Calculated properties

When the (001) face of ScZr₂C₃ (scandium zirconium carbide) [I4/mmm, tetragonal] (thickness t = 6.9 Å) is calculated with GGA-PBE, the work function is 4.57 eV.